DFT results

1. hexagonal dysprosium orthoaluminate (space group P63cm, No. 185): r²SCAN+rVV10 (remark: 4f moments left out) magnetic moment 0.00 Bohr magnetons per atom